Computed values

crystal & system & functional & remark & initial-state O 1s binding-energy shift (relative to its element's mean in the defect-free film) [eV] & initial-state O 1s binding-energy shift (relative to the same atom without the defect) [eV] \\
\hline
melt-quenched amorphous InGaZnO₄ (quench rate 270 K/ps) & O atom (bonded to 1 In, 1 Ga and 2 Zn; 3.80 Å from the defect) at an O vacancy (charge 0; the missing O was bonded to 1 In, 1 Ga and 2 Zn; nearest metals Zn at 1.8 Å, Ga at 1.9 Å, In at 2.0 Å, Zn at 2.5 Å and Zn at 3.7 Å) & r2SCAN & not checked against measurements; a learned potential made the glass; with the core hole its sign may differ & 0.05 & -0.12 \\